Q: What does DFT (r2SCAN) give for Fe_i diffusion in diamond (carbon) (path: the lowest for long-range travel, charge +1)?
A: The migration energy ΔEm is 1.36 eV.

Q: What does ωB97M(2)//PBE0-D3(BJ) give for the gas-phase reaction In(iPr)3 → In(iPr)2 + iPr (remark: not checked against measurements)?
A: The bond dissociation enthalpy at 298 K is 223.6 kJ mol⁻¹.

Q: What does hybrid DFT (HSE06) give for (N2)_i in amorphous In–Ga–Zn–O (In:Ga:Zn = 2:3:1) (at a void-edge site hosting molecular N2 at q = 0, neither N coordinated to a metal, EF = EC, N2 gas reference) (remark: a learned potential made the glass; not checked against measurements; without dispersion; one site in one model)?
A: The E_f (q = 0) is 1.33 eV.

Q: What does RPBE + Boltzmann transport with electron-phonon scattering give for LiMgPdSn in F-43m, no. 216 (remark: the same calculation in r2SCAN missed its lab check)?
A: The intrinsic (phonon-limited) resistivity ρ at 295 K is 9.74 uOhm cm and the EMFP at 295 K (ρλ product / phonon-limited resistivity) is 12.7 nm.

Q: What does r²SCAN+rVV10//rev-vdW-DF2 give for the surface reaction MoO2Cl2(a) → MoOCl2(a) + O(a) on the Si termination of tetragonal MoSi2(112) in the presence of 7.3 preadsorbed O atoms per nm² (1.24 nm² of surface per periodic cell) (remark: the same calculation in rev-vdW-DF2 missed its lab check on clean surfaces' barriers; the layer has a lower arrangement that the search missed; the surface itself rearranges; may include a further rebuilding of the surface; only an estimate, as no saddle converged; the clean surface's value is doubtful)?
A: The transition-state destabilization relative to the clean surface, both energies referenced to the gas (positive = less stable) is -0.62 eV.

Task: estimate the ωB97M-V//ωB97X-D3(BJ) result for the gas-phase dissociation SiH2(OH2)⁻ (in loosely held pieces) → SiH(OH2)⁻ (as loosely held pieces) + H (remark: not checked against measurements).
Answer: energy change on dissociation at 0 K 3.19 eV

Q: What does r²SCAN+rVV10 give for the reaction Si-O + HBr → Si-Br + H-O of one molecule with one Si-O bond in amorphous organosilicate dielectric (SiCOH) containing one -CH3 group per silicon atom (simulated as Si22C22O33H66) (scission of a representative 1.63 Å bond, with 3 O and 1 C around the attacked silicon and 2 Si subtending 133° at the leaving oxygen) (remark: this method missed its lab check on reaction energies; the glass is a bond-switching model)?
A: The Gibbs free energy of reaction at 25 °C with each gas at 1 bar is 1.04 eV, the Gibbs free energy of reaction at 400 °C with each gas at 1 bar is 1.59 eV and the Gibbs free energy of reaction at 900 °C with each gas at 1 bar is 2.30 eV.

Task: estimate the transition-state theory on HSE06-D3(BJ)//r²SCAN+rVV10 result for HfCl4 adsorbed on a full inhibitor layer of aniline (bound by aniline + OH* → C6H6N* + H2O; 3.6 per nm²), less one molecule per cell, on (0001) surface of wurtzite CoO bearing 5.7 bridging OH groups per square nanometre, representing cobalt native oxide (1.40 nm² surface unit cell, gas-phase pressure of 10 Pa) (remark: not checked against measurements; with estimated vibrations).
Answer: base-10 logarithm of the equilibrium fractional coverage of the intact adsorbate at 250 °C, without reactions 0.0

Task: estimate the r²SCAN+rVV10 result for an unsupported (011) nanosheet comprising 8 cationic layers of orthorhombic Pca21-HfO2 (c-axis polarization, 5 H2O added to each side of the slab, in-plane cell area 37 Å²) (remark: not checked against measurements).
Answer: average M–O_3c bond length on the positive polar face 2.08 Å, average Bader charge of 3-fold coordinated O on the positive polar surface -1.30 e, average cation–OH bond length for 1-fold coordinated OH on the positive polar surface 2.11 Å, average Bader charge of OH coordinated to 1 cation on the positively polarized surface -0.68 e, avg. OH–cation bond length (CN 2, positive polar face) 2.15 Å and average QTAIM charge of OH with 2 cation neighbors at the surface with positive polarization charge -0.70 e

Task: estimate the r²SCAN+rVV10 result for SiCl4 on the fluorinated (111) surface of bixbyite In2O3 carrying 3.4 bridging F atoms per nm² (non-dissociative adsorption, θ = 0.56 nm⁻²) (remark: at best metastable, as a reacted form is lower in r2SCAN+rVV10; a bond of the surface opens).
Answer: deformation energy of the surface 1.73 eV, adsorbate strain energy (distortion/interaction analysis) 2.60 eV, interaction energy of the strained adsorbate and surface in the distortion/interaction analysis -5.41 eV, ΔEc,nl on adsorption (nonlocal dispersion term) -0.51 eV, change in zero-point energy upon adsorption 0.02 eV and maximum adsorbate vibrational wavenumber (harmonic approximation) 767 1/cm

Q: What does RPBE//rev-vdW-DF2 give for dissociation of adsorbed CH3Cl into CH3* and Cl* on Si-terminated NiSi2(111)?
A: The transition-state energy referenced to the vapor-phase reactant is 1.18 eV.

Q: What does DFT (r2SCAN) give for an O atom (bonded to 3 Ga; 2.60 Å from the defect) at an O vacancy holding one H (charge +1; as H on metal; the missing O was bonded to 2 Ga and 1 Zn; nearest metals Ga at 1.9 Å, Ga at 2.0 Å, Ga at 3.2 Å, Ga at 3.3 Å and Zn at 3.5 Å) in amorphous Ga-Zn oxide (Ga:Zn = 5:1) (remark: not checked against measurements; a learned potential made the glass; without the cell's charged background, about 0.2 eV higher per unit of positive charge; with the core hole its sign may differ)?
A: The initial-state chemical shift of the O 1s binding energy from its mean in the defect-free film is 0.94 eV and the initial-state ΔBE(O 1s) vs. the same atom without the defect is 0.37 eV.

Q: What does rev-vdW-DF2//r²SCAN+rVV10 give for the reaction O-H* + MoCp2H2 → O-MoH(C5H5)2* + H2 (MoCp2H2 = bis(cyclopentadienyl)dihydridomolybdenum) at a full inhibitor layer of bis(dimethylamino)dimethylsilane (bound by SiMe2(NMe2)2 + H* → SiC4H12N* + C2H7N; 2.1 per nm²), less one molecule per cell, on a-SiO2 (4.1 OH/nm²) (cell footprint 1.45 nm²) (remark: not checked against measurements; one patch of a glass that a learned potential made; the reference layer relaxed to a lower form; the slab has a lower form)?
A: The reaction energy before product desorption, relative to the separated reactants is -0.17 eV and the overall reaction energy, separated reactants to separated products is -0.08 eV.

Q: What does r²SCAN+rVV10 give for a Ga atom (bonded to 3 C, and to N of the surface) of intact adsorbed GaMe3 on clean TiN(100) (adsorption density 0.86 nm⁻²)?
A: The shortest Ga–C bond length is 1.99 Å, the longest Ga-C bond distance is 2.02 Å, the gallium–nitrogen bond distance to the surface is 2.07 Å and the perpendicular height above the outermost heavy atom of the adsorbate-free substrate is 2.1 Å.

Q: What does DFT (r2SCAN) give for an O atom (bonded to 2 In, 1 Ga and 1 Zn; 3.42 Å from the defect) at an O vacancy (charge +2; the missing O was bonded to 3 In; nearest metals In at 2.3 Å, In at 2.5 Å, In at 2.7 Å, In at 3.2 Å and Ga at 3.5 Å) in non-crystalline InGaZnO4 formed by cooling at 270 kelvin per picosecond (remark: such values missed their lab check; a learned potential made the glass)?
A: The ¹⁷O C_Q is -2.18 MHz and the quadrupolar asymmetry is 0.82.

Task: estimate the r²SCAN on r²SCAN+rVV10 geometries result for a free-standing (011) film of 8 cation layers cut from monoclinic (P21/c) ZrO2 (with 1 HF taken up on each face per 38 Å² cell) (remark: not checked against measurements).
Answer: surface energy σ (mean of both faces, relative to the crystal and free HF at 0 K) 0.42 J/m², relative energy ΔE taking the bulk m-phase (P21/c) and isolated HF at 0 K as zero 123.9 meV per cation and total-energy change on adsorption per HF added to the pristine slab (negative if stabilizing) -2.771 eV

Q: What does RPBE//rev-vdW-DF2 give for Mo(C6H6)2* dissociation to Mo(C6H6)* + C6H6* on C6H6-precovered Mo(110) (1.7 C6H6 nm⁻²) (1.75 nm² of surface per periodic cell) (remark: DFT didn't follow the whole path)?
A: The transition-state energy referenced to the vapor-phase reactant is 1.23 eV.

Q: What does DFT (r2SCAN) give for an O atom (bonded to 2 In and 2 Zn; 3.64 Å from the defect) at an O vacancy (charge 0; the missing O was bonded to 4 In; nearest metals In at 1.7 Å, In at 2.1 Å, In at 2.2 Å, In at 2.4 Å and Ga at 3.4 Å) in amorphous indium gallium zinc oxide with an atomic ratio of In:Ga:Zn = 3:1:2 (remark: not checked against measurements; a learned potential made the glass; includes a lasting rearrangement of the glass; with the core hole its sign may differ)?
A: The initial-state chemical shift of the O 1s binding energy from its mean in the defect-free film is 0.06 eV and the initial-state ΔBE(O 1s) vs. the same atom without the defect is -0.15 eV.

Q: What does r²SCAN-D4/SMD//B3LYP-D4 with 12 explicit outer waters give for the reaction [Ge(OH)3(H2O)2]⁺ ⇌ [Ge(OH)4] + H2O + H⁺ in aqueous solution (remark: the same calculation in ωB97M-V/SMD missed its lab check; the method's mean absolute error on like measurements is 2.6 log units)?
A: The pK_a at 25 °C is -0.9.

Task: estimate the rev-vdW-DF2 result for AlH3–N(CH3)3 bond cleavage in adsorbed AlH3(N(CH3)3), leaving AlH3* and N(CH3)3*, on the Al/Co-terminated (110) surface of CoAl (remark: this method missed its lab check; it probably has a faster way to split).
Answer: activation barrier relative to the adsorbed reactant 0.77 eV and transition-state energy referenced to the vapor-phase reactant -2.67 eV

Q: What does ωB97M-V//PBE0-D3(BJ) give for the gas-phase reaction Ti(SiH3)Cl3 → Ti(SiH3)Cl2 + Cl?
A: The bond dissociation enthalpy at 298 K is 403.3 kJ mol⁻¹, the free energy change ΔG for the reaction at 298 K, 1 bar is 356 kJ mol⁻¹, the free energy change ΔG for the reaction at 500 K, 1 bar is 324 kJ mol⁻¹ and the free energy change ΔG for the reaction at 700 K, 1 bar is 293 kJ mol⁻¹.

Q: What does PBEsol on r²SCAN geometries give for interstitial O at the intrinsic stacking fault on (111) in Cu in Fm-3m (remark: not checked against measurements)?
A: The E_seg at the most favorable fault site, negative for attraction to the fault is -0.267 eV.

Task: estimate the DFT (r2SCAN) result for MoPt in Pmma, no. 51 (remark: not checked against measurements).
Answer: SF,open/SF,total 77 %, closed hole pocket share of the Fermi surface area 15 % and closed electron pocket share of the Fermi surface area 7 %

Task: estimate the harmonic transition-state theory on RPBE//rev-vdW-DF2 result for the reaction Cu(acac)2* → Cu(CH3C(O)CHC(CH2)O)(acac)* + H* on Al-terminated θ-CuAl2(001) precovered with 2.7 CH3CH(CH2)CH3 per nm² (1.83 nm² cell, acac: acetylacetonate) (remark: the surface itself rearranges; the search may have missed a lower arrangement of the layer; may be too fast, as any rise to the separated fragments isn't counted).
Answer: log10 of the reactive uptake coefficient at 300 °C, excluding site blocking by the layer -18.7

Task: estimate the DFT (r2SCAN) result for the 12 non-hydroxyl O atoms (those within 4 Å of the defect) at interstitial H (charge -1; as a hydroxyl; nearest metals Zn at 2.5 Å, In at 2.7 Å, Zn at 2.7 Å, In at 3.0 Å and Ga at 3.1 Å) in amorphous indium gallium zinc oxide with an atomic ratio of In:Ga:Zn = 2:2:1 (remark: not checked against measurements; a learned potential made the glass; metals trap two of the electrons, and in HSE06 such forms are almost never as stable as charge +1; without the cell's charged background, about 0.2 eV higher per unit of positive charge).
Answer: initial-state contribution to the mean oxygen 1s binding-energy shift from the same atoms in the absence of the defect -0.07 eV

Q: What does transition-state theory on HSE06-D3(BJ)//r²SCAN+rVV10 (no better than guessing on published processes) give for the initial uptake of MoCl5 after the inhibitor (dimethylamino)trimethylsilane (100 Pa; a full layer wherever it stays) on amorphous WO3 with 4.1 OH per nm² (a model of tungsten's native oxide) versus amorphous SiO2 with 4.1 OH per nm² (precursor at 10 Pa) (remark: r2SCAN+rVV10 missed its lab check on sticking probabilities; first steps on ideal surfaces, not a film's selectivity; one patch of a glass that a learned potential made; the limits are for a further step that takes 1 s or no time; the slab has a lower form; this approach missed its lab check on selectivity; uptake on oxidised W may be too high)?
A: The lower limit of log10 of the uptake rate on oxidised W over that on SiO2 at 250 °C is 2.3 and the upper bound on log10(rox-W/r_SiO2) at 250 °C is 4.6.

Q: What does DFT (PBEsol) give for Ti on Pt's site in Pt in Fm-3m (remark: this method missed its lab check)?
A: The trace of the relaxation volume tensor is -0.8 Å3, the formation energy sensitivity to equibiaxial tensile strain in the (111) plane, ∂E_form/∂ε is 12 meV/% and the dE_f/dε (uniaxial stress ∥ [100], tensile ε > 0) is 3 meV/%.

Q: What does DFT (r2SCAN) give for an O vacancy near the Si(001)/SiO2 boundary (model no. 2) (depth 0.2 Å in a-SiO2 from interface 1, site with 2 Si bonds, Fermi level at the Si valence-band maximum, referenced to O2 molecules) (remark: one site in one model; not converged with the cell's size; not checked against measurements)?
A: The E_f (q = +2) is 8.03 eV.

Task: estimate the harmonic transition-state theory on optB88-vdW//rev-vdW-DF2 result for the reaction CH2CNHCH2* → CH2CNHCH* + H* on Co/Si-terminated CoSi(100) (remark: the same calculation in rev-vdW-DF2 missed its lab check on barriers).
Answer: log10 of the rate constant of the forward reaction in s⁻¹ at 200 °C 9.1, log10 of the rate constant of the forward reaction in s⁻¹ at 300 °C 9.8, log10 of the rate constant of the forward reaction in s⁻¹ at 400 °C 10.3 and log10 kb (s⁻¹ per site, unit coverages) at 300 °C 9.7

Q: What does r²SCAN+rVV10//rev-vdW-DF2 give for Ir(211) slab carrying adsorbed Ir(cyclo[CH2CHCHCHCHCH]) (remark: the same calculation in rev-vdW-DF2 missed its lab check)?
A: The energy of formation from Ir(s), CH4(g) and H2(g) is 4.37 eV.

Task: estimate the r²SCAN+rVV10//rev-vdW-DF2 result for H transfer from adsorbed HN(CH3)2 to the Si/Ti-terminated C54-TiSi2(131) surface (unit cell with a < b < c) to give N(CH3)2* and H* (remark: the same calculation in rev-vdW-DF2 missed its lab check).
Answer: activation barrier relative to the adsorbed reactant 1.01 eV and transition-state energy referenced to the vapor-phase reactant -0.79 eV

Q: What does transition-state theory on r²SCAN+rVV10 give for the reaction Hf(NMe2)4 → C8H23HfN4* + H* (by C-H scission; Hf(NMe2)4 = tetrakis(dimethylamido)hafnium) at a full inhibitor layer of trichloro(propyl)silane (bound by Si(nPr)Cl3 → SiC3H7Cl* + 2 Cl*; 1.3 per nm²), less one molecule per cell, on clean Ru(0001) (1.57 nm² surface unit cell, gas-phase pressure of 10 Pa) (remark: not checked against measurements; the inhibitors move aside, over an unknown barrier; with estimated vibrations)?
A: The Arrhenius activation energy for reaction from the adsorbed state (250 °C) is 0.48 eV, the base-10 logarithm of the Arrhenius A factor for reaction from the adsorbed precursor state in s⁻¹ at 250 °C is 13.1, the lg(k/s⁻¹) for the reaction starting from the adsorbed state, 250 °C is 8.5, the log10 kr (reverse reaction, kr in s⁻¹) at 250 °C is 3.8 and the base-10 logarithm of the reactive sticking coefficient, 250 °C is 0.0.